Computed values

compound & space group & functional & theoretical band gap [eV] \\
\hline
LiSi$_{4}$C$_{2}$N$_{3}$ & Cmc2$_{1}$ & TASK & 4.9 \\
CsMgF$_{3}$ & Pm-3m & an optimally tuned hybrid with spin-orbit coupling & 11.6 \\
SrPa$_{2}$O$_{6}$ & I4/mmm & HSE06 & 3.8 \\
AgGdSe2 & I41md & r²SCAN & 1.0 \\
TlVCl$_{3}$ & P6$_{3}$/mmc & HSE06 & 3.5 \\
NaAsTe$_{2}$ & Cc & HSE06 & 1.2 \\
Rb$_{2}$CrF$_{4}$ & P2$_{1}$/c & r2SCAN+U+rVV10 & 2.6 \\
Ba$_{2}$LuTaO$_{6}$ & Fm-3m & an optimally tuned hybrid with spin-orbit coupling & 5.6 \\
Cu$_{3}$PtTe$_{2}$I$_{3}$ & P-3m1 & HSE06 & 0.0 \\
HgC$_{2}$H$_{6}$ & P2$_{1}$/c & HSE06 & 5.0 \\
Ba$_{2}$LaInO$_{5}$ & P-42m & r²SCAN & 2.0 \\
GaGeI$_{5}$ & P-1 & HSE06 & 2.5 \\